Computed values

## (100) face of TiN with no adsorbed species, one impact of a neutral 50 eV Ar atom, incident at 75° from the normal, on a line that passes 1.24 Å from N at the top and 1.97 Å from Ti 0.2 Å below the top, slab at 0 K, at the moment of the greatest force on the projectile
PBEsol on r2SCAN geometries results
remark: not checked against measurements; one trajectory, not a mean
potential energy referenced to the undisturbed surface and a distant projectile: 4.59 eV

## beta-Ga2O3 (C2/m), Pt on Ga's site, charge -1, on the Ga site with 6 O at 1.94 to 2.07 Å, atom: O with 2 Ga at 1.79 to 1.86 Å, 2.7 Å from the defect
r2SCAN ΔSCF results
remark: such values missed their lab check
ΔEB(O 1s) relative to the same site in the perfect lattice: -1.73 eV
O 1s core-level shift with respect to the site-averaged pristine bulk value: -1.96 eV
initial-state contribution to the O 1s core-level shift relative to the same site in the perfect crystal: -1.46 eV
final-state contribution to the O 1s core-level shift relative to the same site in the perfect crystal: -0.27 eV

## TS1 (Al(OH)2(H2O)-NH2 + HBr, Al–N cleavage, AlN cluster model, aq.), 3 further explicit waters, etchant at 1 mol/L, its parts already together, a path on which the metal first binds the new group; at this point: Al-Br forms and H transfer
B3LYP-D4/C-PCM results
d(Al–N) for the bond to the leaving group: 1.935 angstrom
imaginary frequency magnitude: 474 cm^-1
aluminum–bromine separation along the forming bond: 3.424 angstrom
forming bond–leaving group bond angle: 75 °

## diamond cubic silicon (Fd-3m), interstitial Co atom paired with In on a lattice site (Co_i–In_Si), charge 0, spin 1, about C3v symmetry, nucleus: Si with 4 Si at 2.36 to 2.39 Å and 1 Co at 2.73 Å, 2.73 Å from the atom with the most spin, mean of 3 alike
HSE06 results
remark: the isotropic part lacks core polarization
A_iso(²⁹Si): -7.75 MHz
axial component b of the ²⁹Si hyperfine tensor (A∥ = a + 2b): 0.59 MHz

## a-In-Ga-O (cation ratio In:Ga = 1:2), O atom (neighbours Ga at 1.79 Å (which has 4 O), Ga at 1.83 Å (4 O), In at 2.08 Å (5 O)), defect-free, melt-quenched sample 7, broadened by 1 eV, energy scale aligned to the experimental peak of ZnO
r2SCAN with a full core hole results
remark: not checked against measurements; a learned potential made the glass
O K-edge absorption cross section at the 1st of 3 peaks: 1.16 Mb
O K-edge absorption cross section at the 2nd of 3 peaks: 0.91 Mb
oxygen K-edge X-ray absorption cross section at peak 3 of 3: 0.43 Mb

## a-In-Zn-O (cation ratio In:Zn = 1:1), In atom (bonded to 6 O; 3.56 Å from the defect) at an O vacancy (charge +2; the missing O was bonded to 2 In and 2 Zn; nearest metals Zn at 2.1 Å, In at 2.3 Å, Zn at 2.5 Å, In at 3.0 Å and In at 3.6 Å)
r2SCAN results
remark: not checked against measurements; a learned potential made the glass; includes a lasting rearrangement of the glass; without the cell's charged background, about 0.2 eV higher per unit of positive charge; with the core hole its sign may differ
In 1s binding energy shift without final-state effects, relative to the In average in the defect-free film: 0.16 eV
change in the atom's initial-state In 1s binding energy on introducing the defect: 0.27 eV

## Re_Mo+O_Se complex, two substituents on neighbouring sites, in isolated free-standing monolayer 2H-MoSe2
HSE06 results
remark: a hybrid suits the metal reservoir poorly; not checked against measurements
formation energy when neutral (from hcp Re, O2 gas, bcc Mo and solid Se): 0.68 eV

## single F adatom on 4% biaxially tensile-strained freestanding monolayer 2H-MoS2
HSE06 results
remark: depends on the cell's size; such values missed their lab check
(1-/0) charge transition level above the VBM: 1.32 eV
(1-/0) charge transition level below the CBM: -0.04 eV
vacuum-referenced (0/-1) charge transition level: -4.83 eV

## the reactant complex of the gas-phase abstraction SiCl(CH3)3 + O → SiCl(CH2)(CH3)2 + OH, triplet
ωB97X-D3(BJ) results
scissile C–H bond distance: 1.10 angstrom
Mayer bond order for the carbon–hydrogen bond that undergoes cleavage in the reaction: 0.92
r_O–H (bond formed during the reaction): 2.91 angstrom
Mayer bond order of the O–H bond formed in the reaction: 0.00

## (2×2)-O/Ru(0001) (0.25 ML, hcp hollow), C atom (bonded to 2 H, N and C; C-N 1.47 Å, C-C 1.52 Å; one of 2 alike) of intact adsorbed SiH2(NEt2)2, adsorbed at an areal density of 0.57/nm²
PBEsol ΔSCF on r2SCAN+rVV10 geometries results
remark: its lab check passed, but had no case like this; partly dissociated, with a bond stretched by over 18%; at best metastable, as a reacted form is lower; a bond of the surface opens
C 1s core-level binding energy relative to EF (calibrated against one experimental peak): 285.44 eV

## hydroxylated wurtzite ZnO(0001), with 5.6 bridging OH per nm², C atom (bonded to 3 H and C; C-C 1.50 Å) of intact adsorbed acetylacetone (enol), coverage 0.92 per nm²
r2SCAN on r2SCAN+rVV10 geometries results
remark: the slab has an unscreened polarization field; at best metastable, as a reacted form is lower; a bond of the surface opens
ground-state Bader charge of C: -0.03 e
Bader charge on core-ionised C, counting the hole's positive charge: -1.15 e
adsorbate Bader electron gain in the core-hole state (overstates charge transfer): 0.19

## a single Sn adatom on diamond(111), with one H on each top C atom
rev-vdW-DF2 results
remark: the same calculation in r2SCAN+rVV10 missed its lab check on barriers; the search for paths was incomplete; a saddle lies slightly off the traced path
lowest-barrier direction's hop activation energy: 0.005 eV

## AlH3(N(CH3)3) adsorbed on Al/Co-terminated CoAl(110) precovered with 3.3 CH2CHCH2 per nm², 0.91 nm² cell
RPBE//rev-vdW-DF2 results
remark: the same calculation in rev-vdW-DF2 missed its lab check on clean surfaces
binding energy to the surface (negative if bound): -1.32 eV

## bare GaN(10-10), band of the antisymmetric deformation of CH3 bonded to Si (6 modes per cell) at the reacting site after the step SiMe3(NMe2) → SiMe3* + NMe2*, 1.0 nm² cell
PBEsol results
remark: not checked against measurements; the product may have lower forms; rough, from few k-points
infrared band strength per cell, summed over the two in-plane axes: 7.0 km/mol

## antipolar orthorhombic (Pbca) ZrO2 doped with 12.5 cat.% Sc, charge-compensated by oxygen vacancies on 3.12% of the O sites, coherent with the (001) plane of the polar phase at 0% biaxial strain, in its own most stable orientation, one SQS supercell (Zr28Sc4O62)
HSE06 on r2SCAN+rVV10 geometries results
remark: not checked against measurements
theoretical energy band gap (counting any defect levels): 5.23 eV

## TiAl3 (I4/mmm), cleavage on the (100) plane, D022 structure, cut between atomic planes 1.91 Å apart, with Ti and Al outermost on both sides
RPBE on rescaled r2SCAN geometries results
remark: not checked against measurements; may be of another magnetic state
relaxed cleavage energy (sum over both faces, 1×1 cell): 3.38 J/m²
unrelaxed work of separation (both surfaces combined): 3.39 J/m²
peak cohesive stress in unrelaxed cleavage, approximated by the stress at r2SCAN's peak-stress opening: 22.0 GPa